compound  space group  case  functional  remark  ⁹¹Zr principal hyperfine coupling constant of smallest magnitude [MHz]  intermediate-magnitude principal value of the ⁹¹Zr hyperfine tensor [MHz]  A(⁹¹Zr) principal value (largest in magnitude) [MHz]
monoclinic ZrO2  P21/c  Ni on Zr's site, charge 0, spin 1, about C1 symmetry, nucleus: Zr with 7 O at 2.05 to 2.28 Å, 3.87 Å from the atom with the most spin  HSE  hardly checked against measurements for such a metal; a lower, rearranged state exists; the isotropic part is numerically unsure by about 3 MHz; the isotropic part lacks core polarization  4.72  5.02  5.46